Pb3Mn3(TeO6)(PO4)2 [P321] was studied in r2SCAN+U, where its formation energy per atom equals -2.0 eV/atom.
ordered BeTe0.5Se0.5 [P-4m2] was studied in r2SCAN+rVV10, where its D_calc equals 4.74 g cm⁻³ and its cohesion energy equals 3.91 eV/atom.
Within G0W0 from HSE06, BaTe4O9 [C2/c] is found to have a minimum direct G0W0 band gap (HSE06 starting point) of 5.44 eV and a G0W0 offset of the lowest direct gap above the band gap (HSE06 starting point) of 0.09 eV.
Within r2SCAN, harmonic, Ti3WN4 [Pm-3m] is found to have a frequency of the lowest-lying optic mode at the Brillouin-zone centre (r²SCAN, imaginary taken as negative) of -97 1/cm, a highest q = 0 phonon frequency from the analytic part of the r2SCAN dynamical matrix of 533 1/cm, a DFT (r2SCAN) frequency of the lowest-lying period-doubling lattice mode (imaginary taken as negative) of 47 1/cm, a largest imaginary phonon frequency (r2SCAN, given as negative, 0 if none) of -97 1/cm and an ω_max (r2SCAN) of 656 1/cm.
Within r2SCAN+U, TiTaO4 [I41md] is found to have a maximum on-site magnetic moment of 0.68 Bohr magnetons, a magnetic polarization J of 0.00 T and a min(E_non-FM) − EFM of -2 meV per magnetic atom.
Within DFT-HSE06, B1 magnesium selenide is found to have a computed band gap of 2.6 eV. In the lab, MgSe (zinc blende, F-43m) shows a band gap of 4.05 eV (300 K).
Within the RPA on formation and cohesion (on r2SCAN's orbitals), Co2VSi [Fm-3m] (remark: from ferromagnetic hcp Co) is found to have an energy of formation from the elements within the RPA of -0.334 eV/atom.
Mg2MnWO6 [R3] was studied in r2SCAN+U, where its maximum on-site magnetic moment equals 4.10 Bohr magnetons, its magnetic polarization J equals 0.00 T and its min(E_non-FM) − EFM equals -3 meV per magnetic atom.
Within DFT-r2SCAN, Nb3AlC2 [P63/mmc] is found to have a shear strain at maximum shear stress of 12 % and a peak shear stress of the perfect crystal on (001) along the a axis of 14.63 GPa.
Sr3Ga3NbSi2O14 [P321] was studied in DFT-r2SCAN, where its atomic volume equals 13 Å³/atom.
the ordered Hg0.5Zn0.5S (01-15) surface [R3m] was studied in DFT-r2SCAN (remark: may be polar), where its surface formation energy equals 0.4 J m⁻².
the A15 Nb3Ir (100) surface was studied in DFT-r2SCAN, where its surface formation energy equals 2.8 J m⁻².